1. (Be, Si) co-doped layered hexagonal GaN with 8.33% Be and 8.33% Si on the cation sites, layers held flat, fully relaxed, single Ga40Be4Si4N48 SQS: HSE06 on r2SCAN+rVV10 geometries (remark: this method missed its lab check) calculated band gap E_g (counting any defect levels) 2.88 eV
2. RP-type layered perovskite Ba4Zr3O10, (001) orientation, film under +2% biaxial strain, in Cmca (now Cmce): DD-PBE0 on r2SCAN+rVV10 geometries (remark: not checked against measurements) calculated band gap E_g 4.95 eV